First-principles data

AlF2* dissociation to AlF* + F* at the (321) surface of molybdenum; RPBE//rev-vdW-DF2; forward activation barrier from the adsorbed reactant: 0.12 eV
AlI2* → AlI* + I* on Al/Co-terminated CoAl(110); RPBE//rev-vdW-DF2 (remark: a bond is so stretched that an adsorbate may be little more than its pieces); forward activation barrier from the adsorbed reactant: 0.16 eV
decomposition of adsorbed CH3C to adsorbed CH3 and adsorbed atomic carbon on the Ir(211) surface; rev-vdW-DF2 (remark: this method missed its lab check); forward activation barrier from the adsorbed reactant: 1.53 eV
decomposition TiH* ⟶ Ti* + H* over N/Ti-terminated TiN(100); RPBE//rev-vdW-DF2; forward activation barrier from the adsorbed reactant: 1.11 eV
the reaction CH3N(CH)CH3* → CH3N(C)CH3* + H* on Cu(111); optB88-vdW//rev-vdW-DF2 (remark: the same calculation in rev-vdW-DF2 missed its lab check); forward activation barrier from the adsorbed reactant: 0.73 eV
dissociation of cyclo[CH2CH2CH2CH2CH2CH2CHCH]* into cyclo[CH2CH2CH2CHCH2CH2CHCH]* and H* on the Si-terminated IrSi(011) surface (axes b < a < c); rev-vdW-DF2 (remark: this method missed its lab check); forward activation barrier from the adsorbed reactant: 1.85 eV; transition-state energy relative to the gas-phase reactant: 0.43 eV
reaction Hdmap* → dmap* + H* on Ni/Si-terminated NiSi(111), Hdmap: 1-dimethylamino-2-propanol, dmap: 1-dimethylamino-2-propoxide; RPBE//rev-vdW-DF2; forward activation barrier from the adsorbed reactant: 0.65 eV; transition-state energy relative to the gas-phase reactant: 0.63 eV
breakdown of surface-bound CH3OH to adsorbed CH3 and OH fragments on (010)-oriented ScSi (Sc/Si surface termination, unit cell edges c < a < b); r2SCAN+rVV10//rev-vdW-DF2 (remark: the same calculation in rev-vdW-DF2 missed its lab check; the program warned about an electronic state); forward activation barrier from the adsorbed reactant: 0.83 eV
decomposition SiClF2* → SiClF* + F* over Si-terminated PtSi(011), indexed with b < a < c; r2SCAN+rVV10//rev-vdW-DF2 (remark: the same calculation in rev-vdW-DF2 missed its lab check); forward activation barrier from the adsorbed reactant: 0.73 eV
the reaction HiPr-amd* → iPr-amd* + H* on Si-terminated NiSi2(111), HiPr-amd: N,N'-diisopropylacetamidine, iPr-amd: N,N'-diisopropylacetamidinate; RPBE//rev-vdW-DF2; forward activation barrier from the adsorbed reactant: 0.87 eV; transition-state energy relative to the gas-phase reactant: 0.93 eV
reaction Mo(N(CH3)2)2(NH3)* → Mo(HN(CH3)2)(N(CH3)2)(NH2)* on Mo/N-terminated β-Mo2N(001); rev-vdW-DF2 (remark: this method missed its lab check; close to its periodic image, so may depend on the cell's size; further bonds break past the saddle); forward activation barrier from the adsorbed reactant: 1.27 eV
reaction CH2N(CH2)CHCH* → CH2NCH2* + C2H2* on Ni-terminated δ-Ni2Si(100) (axes b < a < c); optB88-vdW//rev-vdW-DF2 (remark: the same calculation in rev-vdW-DF2 missed its lab check); forward activation barrier from the adsorbed reactant: 1.07 eV
loss of one H atom from adsorbed CH3CCH2 to the surface, forming CH2CCH2* and H*, on Si-terminated WSi2(112) in the tetragonal phase; r2SCAN+rVV10//rev-vdW-DF2 (remark: the same calculation in rev-vdW-DF2 missed its lab check); forward activation barrier from the adsorbed reactant: 1.19 eV
AlH3Cl(ads) → AlH3(ads) + Cl(ads) on Al-terminated Al3Ta(110); rev-vdW-DF2 (remark: this method missed its lab check); forward activation barrier from the adsorbed reactant: 0.12 eV
the reaction CH3CHCH* → CH3CCH* + H* on Si-terminated TaSi2(10-12); r2SCAN+rVV10//rev-vdW-DF2 (remark: the same calculation in rev-vdW-DF2 missed its lab check); forward activation barrier from the adsorbed reactant: 0.73 eV
the reaction Ti(cyclo[CCHCHCHCH])(Cp)* → Ti(Cp)* + cyclo[CCHCHCHCH]* on Si-terminated C49-TiSi2(021) (axes a < c < b); r2SCAN+rVV10//rev-vdW-DF2 (remark: the same calculation in rev-vdW-DF2 missed its lab check; the surface itself rearranges); forward activation barrier from the adsorbed reactant: 1.14 eV
cyclo[CCCH2CHCCHCHCH2]* + * → cyclo[CCCH2CHCCCHCH2]* + H* over Rh(211); r2SCAN+rVV10//rev-vdW-DF2 (remark: the same calculation in rev-vdW-DF2 missed its lab check; the slab's lower magnetic state isn't used); forward activation barrier from the adsorbed reactant: 0.26 eV
reaction NbH3(Cp)* → NbH2(Cp)* + H* on Si-terminated NbSi2(10-12); rev-vdW-DF2 (remark: this method missed its lab check; the surface itself rearranges); forward activation barrier from the adsorbed reactant: 0.31 eV
the reaction SiH2Cl* → SiH2* + Cl* on W(110); rev-vdW-DF2 (remark: this method missed its lab check); forward activation barrier from the adsorbed reactant: 0.31 eV
Al(C2H5)Br* → AlBr* + C2H5* on Al/Sc-terminated Al3Sc(111); RPBE//rev-vdW-DF2; forward activation barrier from the adsorbed reactant: 1.26 eV
SiF3CH3* → CH3* + SiF3* on Si-terminated CoSi2(111); optB88-vdW//rev-vdW-DF2 (remark: the same calculation in rev-vdW-DF2 missed its lab check); forward activation barrier from the adsorbed reactant: 2.17 eV; transition-state energy relative to the gas-phase reactant: 1.81 eV
H2O(ads) → OH(ads) + H(ads) on Si-terminated Mo3Si(110); r2SCAN+rVV10//rev-vdW-DF2 (remark: the same calculation in rev-vdW-DF2 missed its lab check); forward activation barrier from the adsorbed reactant: 1.02 eV; transition-state energy relative to the gas-phase reactant: 0.32 eV
decomposition of adsorbed SiBr2Cl2 to adsorbed SiBrCl2 and adsorbed Br on the silicon-terminated (10-11) face of hexagonal MoSi2; RPBE//rev-vdW-DF2 (remark: the surface itself rearranges; the reactant is unbound in this method, so this means little); forward activation barrier from the adsorbed reactant: 0.95 eV
(C2H5)C5H5(a) → (C2H5)C5H4(a) + H(a) on ruthenium (10-11), EtCpH: 1-ethylcyclopentadiene; rev-vdW-DF2 (remark: this method missed its lab check); forward activation barrier from the adsorbed reactant: 0.25 eV; transition-state energy relative to the gas-phase reactant: -2.63 eV
dissociation of adsorbed CH3CH2CH2 into adsorbed CH3CH2CH and adsorbed H on the Ru/Si-terminated (110) surface of CsCl-type RuSi; rev-vdW-DF2 (remark: this method missed its lab check); forward activation barrier from the adsorbed reactant: 0.69 eV
the reaction NiO(dmap)* → NiO* + dmap* on Ni(111), dmap: 1-dimethylamino-2-propoxide; rev-vdW-DF2 (remark: this method missed its lab check; the saddle has no imaginary mode on a rigid slab; DFT didn't follow the whole path); forward activation barrier from the adsorbed reactant: 1.17 eV
Al(CH3)Cl2(ads) → Al(CH3)Cl(ads) + Cl(ads) on Al-terminated RuAl(100); rev-vdW-DF2 (remark: this method missed its lab check); forward activation barrier from the adsorbed reactant: 0.53 eV; transition-state energy relative to the gas-phase reactant: -1.67 eV
reaction Al(N(CH3)2)2(EtCp)* → Al(N(CH3)2)(EtCp)* + N(CH3)2* on Al/Ir-terminated IrAl(110); RPBE//rev-vdW-DF2; forward activation barrier from the adsorbed reactant: 1.06 eV; transition-state energy relative to the gas-phase reactant: 0.06 eV